Calculated properties

Compound  Space group  System  Method  Remark  Result
K3CaH5  P4/mbm  element: H, temperature: 600, vacancies: 2  PET-MAD corrected by r2SCAN, by classical dynamics  -  log10 of H's tracer diffusion coefficient (or its upper limit) at 600 K with 2% of its sites empty, in dynamics under a potential corrected by DFT -6.56 cm²/s; log ionic conductivity of H (or its upper limit) at 600 K with 2% of its sites empty -1.54 log₁₀ of S/cm; activation energy of H's diffusion with 2% of its sites empty, in dynamics under a potential corrected by DFT 0.45 eV
Cs2LiCoH6  P-3m1  -  PET-MAD corrected by r2SCAN, by classical dynamics  an upper limit  log10 of H's tracer diffusion coefficient (or its upper limit) at 600 K with 2% of its sites empty, in dynamics under a potential corrected by DFT -8.10 cm²/s; log ionic conductivity of H (or its upper limit) at 600 K with 2% of its sites empty -3.06 log₁₀ of S/cm
Na2SrAgH5  I4/mcm  element: H, temperature: 600, vacancies: 2  PET-MAD corrected by r2SCAN, by classical dynamics  -  log10 of H's tracer diffusion coefficient (or its upper limit) at 600 K with 2% of its sites empty, in dynamics under a potential corrected by DFT -5.98 cm²/s; log ionic conductivity of H (or its upper limit) at 600 K with 2% of its sites empty -0.22 log₁₀ of S/cm; activation energy of H's diffusion with 2% of its sites empty, in dynamics under a potential corrected by DFT 0.26 eV
CsCl-type CsH  -  element: H, temperature: 600, vacancies: 2  PET-MAD corrected by r2SCAN, by classical dynamics  -  log10 of H's tracer diffusion coefficient (or its upper limit) at 600 K with 2% of its sites empty, in dynamics under a potential corrected by DFT -5.45 cm²/s; log ionic conductivity of H (or its upper limit) at 600 K with 2% of its sites empty -0.52 log₁₀ of S/cm